First-principles data

Calculations on Rh2PdIn3 (P4/mmm) with r2SCAN yield an average QTAIM atomic volume of Rh of 18.1 Å³, an average QTAIM atomic volume of Pd of 18.3 Å³ and an average QTAIM atomic volume of In of 15.4 Å³.